{"formula": "Ta2Si", "sg": "I4/mcm, #140", "case": "Vac_Si", "xc": "RPBE + transition-state theory with r2SCAN vibrations", "remark": "the same calculation in r2SCAN missed its lab check on diffusion in compounds", "log10 of the defect's own diffusion coefficient in cm²/s at 300 °C (along c)": -13.7}
{"formula": "a-TiO2 (4.1 OH/nm²)", "case": "tetrakis(dimethylamido)titanium adsorbed on a full inhibitor layer of aniline (bound by aniline + OH* → C6H6N* + H2O; 2.7 per nm²), 1.46 nm² cell", "xc": "r2SCAN+rVV10", "remark": "not checked against measurements; it binds more strongly between the inhibitors; one patch of a glass that a learned potential made", "molecular adsorption energy (negative if bound) [eV]": -1.13}
{"formula": "amorphous ternary oxide containing indium and zinc in a mole ratio of 1 to 2", "case": "O atom (bonded to 2 In and 2 Zn; 3.23 Å from the defect) at an O vacancy (charge 0; the missing O was bonded to 4 In; nearest metals In at 1.7 Å, In at 1.8 Å, In at 2.5 Å, Zn at 2.9 Å and In at 2.9 Å)", "xc": "HSE06 on r2SCAN geometries", "remark": "such values missed their lab check; a learned potential made the glass; includes a lasting rearrangement of the glass", "quadrupole coupling C_Q of ¹⁷O [MHz]": 2.14}
{"formula": "dried non-crystalline SiO2 with strained, surface-exposed Si and free OH at an areal density of 1.4 nm⁻²", "case": "C atom (in C2H5; bonded to 3 H and C) of reacted AlEt3 (split into C4H10Al (on O) and C2H5 (on Si)), coverage 0.69 per nm²", "xc": "r2SCAN+rVV10", "remark": "one small patch, and a learned potential made the glass; the surface is metastable, as it has a lower form; other products may be lower", "bond length C-H [Å]": 1.09, "bond length C-C [Å]": 1.53, "height above the adsorbate-free surface's top heavy atom [Å]": -0.1}
{"formula": "V_O + 2H near the interface of a-Al2O3 on bixbyite In2O3(001)", "case": "0.1 Å into the amorphous Al2O3 from interface 1", "xc": "r2SCAN", "remark": "one site in one model; a metastable level in HSE06; the same calculation in HSE06 missed its lab check", "transition level above valence band of bixbyite In2O3 (+1/0) [eV]": 0.46}
{"formula": "hydrolytic cleavage of the silicon–oxygen bond of the SiO2 model compound Si(OSiH3)(OH)F-OSiH3 facilitated by aqueous H3PO4", "case": "3 further explicit waters, etchant at 1 mol/L, associative path", "xc": "ωB97M-V/SMD//B3LYP-D4", "remark": "this method missed its lab check; in ωB97M-V/SMD it lies below a neighboring minimum, so is no barrier from that side", "Gibbs energy of the third transition state relative to the separated reactants (H transfer, 25 °C) [kJ/mol]": 55.8, "Gibbs energy of the fourth transition state relative to the separated reactants (Si-O breaks, 25 °C) [kJ/mol]": 54.6}
{"formula": "vapor-phase elimination of atomic I from SnBrI to give SnBr", "xc": "ωB97M-V//ωB97X-D3(BJ)", "remark": "not checked against measurements", "bond dissociation energy at 0 K [eV]": 2.56}
{"formula": "gaseous MoCpBr", "case": "name: bromo(cyclopentadienyl)molybdenum", "xc": "ωB97M-V//ωB97X-D3(BJ)", "remark": "the singlet is spin-contaminated, so the true gap is probably about twice this", "electronic energy of the singlet relative to the triplet [eV]": 0.23}
{"formula": "α-Al2O3", "sg": "R-3c", "case": "interstitial C, net spin 0 μB at charge +2 and 1 μB at charge +1, in a metastable form at charge +2", "xc": "HISS + one-dimensional multiphonon theory with HSE06 coupling", "remark": "the same atoms are lower as another defect; one charge is never the lowest (negative U); from an extrapolated curve; near or past the s-wave limit, so it only shows fast capture; such values missed their lab check badly, and real capture can be far faster", "direct multiphonon capture cross-section at 300 K (electron capture at charge +2) [cm²]": 1.9e-13}
{"formula": "a-Si3N4 with 4.3 NH2/nm² and 4.3 NH/nm²", "case": "tricarbonyl(trimethylenemethane)ruthenium adsorbed on a full inhibitor layer of hexafluoroacetylacetone (enol) (bound by Hhfac + NH2* → C5HO2F6* + NH3; 1.7 per nm²), 1.16 nm² cell, gas at 10 Pa", "xc": "transition-state theory on optB88-vdW//r2SCAN+rVV10", "remark": "not checked against measurements; one patch of a glass that a learned potential made; the slab has a lower form; with estimated vibrations", "log10 of the equilibrium fractional coverage by the intact molecule, ignoring reactions (250 °C)": -7.9}
{"formula": "polar orthorhombic (Pca21) Hf0.5Zr0.5O2 with Er on 6.25% of the cation sites and compensating vacancies on 1.56% of the O sites", "case": "stress-free, one quasi-random Hf15Zr15Er2O63 cell, uniform polarization reversal with oxygen crossing the cation planes, through Pbcm", "xc": "LDA", "remark": "the same calculation in r2SCAN+rVV10 missed its lab check; real films switch at far lower fields", "intrinsic coercive field from the path's steepest slope (forward) [MV/cm]": 18.2, "intrinsic coercive field from the path's steepest slope (backward) [MV/cm]": 16.6}
{"formula": "Zr5Sb3Se", "sg": "P63/mcm, #193", "case": "r2SCAN structure", "xc": "LAK", "product ρλ of resistivity and mean free path (constant mean free path, along a) [×10⁻¹⁶ Ω m²]": 26.2, "product ρλ of resistivity and mean free path (constant mean free path, along c) [×10⁻¹⁶ Ω m²]": 14.8, "product ρλ of resistivity and mean free path (constant mean free path, from the conductivity's mean over directions) [×10⁻¹⁶ Ω m²]": 20.8}
{"formula": "vacuum-separated Hf0.5Zr0.5O2 (111) slab containing 8 cation planes and constructed from the non-centrosymmetric orthorhombic structure (space group Pca2_1)", "case": "polar axis c, Hf and Zr in alternate planes, with 4 × (O replaced by 2 F) on each face per 45 Å² cell", "xc": "r2SCAN+rVV10", "remark": "not checked against measurements", "mean bond length of F bound to 1 cation (at the polarization's positive face) [Å]": 1.89, "mean Bader charge of F bound to 1 cation (at the polarization's positive face) [e]": -0.65, "mean bond length of F bound to 2 cations (at the polarization's positive face) [Å]": 2.16, "mean Bader charge of F bound to 2 cations (at the polarization's positive face) [e]": -0.75, "mean bond length of F bound to 3 cations (at the polarization's positive face) [Å]": 2.26, "mean Bader charge of F bound to 3 cations (at the polarization's positive face) [e]": -0.78}
{"formula": "S at the Σ3 (112)[1-10] symmetric tilt grain boundary in fcc Rh", "case": "substituting for Rh 0.5 Å from the boundary plane, one solute atom per 0.71 nm²", "xc": "r2SCAN", "remark": "this method missed its lab check", "segregation energy from a substitutional site in bulk Rh (negative if bound) [eV]": -0.80}
{"formula": "amorphous indium gallium zinc oxide with an atomic ratio of In:Ga:Zn = 2:1:1", "case": "O atom (bonded to 1 In, 1 Ga and 1 Zn; 2.72 Å from the defect) at an O vacancy (charge +2; the missing O was bonded to 3 In and 1 Zn; nearest metals In at 2.1 Å, In at 2.4 Å, Zn at 2.5 Å, In at 2.8 Å and Zn at 3.1 Å)", "xc": "r2SCAN", "remark": "such values missed their lab check; a learned potential made the glass; includes a lasting rearrangement of the glass", "quadrupole coupling C_Q of ¹⁷O [MHz]": 5.05, "field-gradient asymmetry η": 0.27}
{"formula": "one K atom on free-standing graphene with a divacancy whose 4 rim atoms each carry one H", "case": "where it lands", "xc": "r2SCAN+rVV10", "remark": "the spin state depends on the k-mesh", "Hirshfeld moment of K [μB]": 0.01, "net spin moment [μB]": 0.91}
{"formula": "a regular Zn-O bond near the interface of amorphous Al2O3 on amorphous In3GaZn2O8", "case": "0.6 Å into the amorphous In3GaZn2O8 from interface 2, total charge 0, reaction: Zn-O + H2 → Zn-H + H-O", "xc": "r2SCAN", "remark": "one path at one site in one model; may include a change elsewhere in the stack; the reactants have a lower arrangement; not checked against measurements", "forward barrier [eV]": 0.14, "reaction energy (final less initial state) [eV]": -0.89}
{"formula": "atomic N adsorbed on Si-terminated RhSi(011) (MnP structure type, axes b < a < c)", "case": "1.58 nm² cell", "xc": "rev-vdW-DF2", "remark": "not checked against measurements; the surface itself rearranges; at best metastable in rev-vdW-DF2; lies above a mixture of thinner and denser layers in rev-vdW-DF2", "mean formation energy per adsorbate (7.6 per nm², against N2(g)) [eV]": 0.52}
{"formula": "the gas-phase ion-pair formation e⁻ + SnMeCl2 → SnCl2⁻ + CH3⁺ + e⁻", "xc": "r2SCAN-D4//ωB97X-D3(BJ)", "remark": "not checked against measurements", "thermochemical threshold energy at 0 K [eV]": 9.41}
{"formula": "MgO", "sg": "Fm-3m", "case": "recoiling Mg atom, bonded to 6 O, 184-atom cell at 0 K, kicked about 3° off [110], 43° from pointing at a bonded neighbour, on a line that passes 0.1 Å from the Mg atom 3.0 Å ahead", "xc": "r2SCAN molecular dynamics", "greatest kinetic energy of any other atom (after a recoil of 35.7 eV) [eV]": 17.2}
{"formula": "a free-standing (011) film of 8 cation layers cut from polar orthorhombic (Pca21) HfO2", "case": "polar axis c, with 4 H2O taken up on each face per 37 Å² cell", "xc": "r2SCAN+rVV10", "remark": "not checked against measurements", "mean bond length of O bound to 3 cations (at the polarization's negative face) [Å]": 2.06, "mean Bader charge of O bound to 3 cations (at the polarization's negative face) [e]": -1.27, "mean bond length of OH bound to 1 cation (at the polarization's negative face) [Å]": 2.06, "mean Bader charge of OH bound to 1 cation (at the polarization's negative face) [e]": -0.67, "mean bond length of OH bound to 2 cations (at the polarization's negative face) [Å]": 2.15, "mean Bader charge of OH bound to 2 cations (at the polarization's negative face) [e]": -0.69}
{"formula": "the reaction Co(CH2CHCH)(CO)3* → Co(CO)3* + CH2CHCH* on Co(0001)", "xc": "r2SCAN+rVV10//rev-vdW-DF2", "remark": "this method puts whole depositions too far uphill; its magnetic state may differ from rev-vdW-DF2's; a ligand is bound by another atom than usual", "reaction energy (each species adsorbed separately) [eV]": -0.29}
{"formula": "Ta3N5", "sg": "Cmcm, #63", "case": "Cr_i, with the pure elements as reservoirs", "xc": "HSE06", "remark": "a lower state may be missing; an unsure finite-size correction; a hybrid suits this metal reservoir poorly; not checked against measurements", "formation energy with Fermi level at valence band top (charge +6) [eV]": -4.96}
{"formula": "AlMe3 adsorbed on hydroxylated bixbyite Y2O3(111), with 3.1 bridging OH per nm²", "case": "coverage 0.52 per nm², intact", "xc": "rev-vdW-DF2//r2SCAN+rVV10", "remark": "not checked against measurements; counts from the monomer, though the vapour can be largely dimers", "adsorption energy (negative if bound) [eV]": -2.38}